1. ordered Sn0.125Ge0.75Si0.125 [Cm, No. 8], neutral Sn-site vacancy (VSn) (next to 2 Ge and 2 Si), 32-site supercell, all Δμ = 0 relative to the elemental phases: DFT-r2SCAN formation enthalpy 3.0 eV
2. MgGa5 [R32], neutral Ga vacancy (next to 10 Ga and 2 Mg), 24-atom cell, Ga-rich: DFT (LDA) (remark: doubtful: it includes the strain energy of another functional's geometry) formation enthalpy 0.3 eV
3. Y4Ga3Al [Pmm2], neutral Y-on-Ga antisite (site 3 of 3), 32-atom cell, from the pure elements: DFT-r2SCAN formation enthalpy 2.9 eV
4. Bi2Sb4SeTe8 [P3m1, No. 156], neutral antisite Bi on the Te sublattice (BiTe) (site 3 of 8), 45-site supercell, all Δμ = 0 relative to the elemental phases: DFT (LDA) (remark: doubtful: it includes the strain energy of another functional's geometry) formation enthalpy 1.1 eV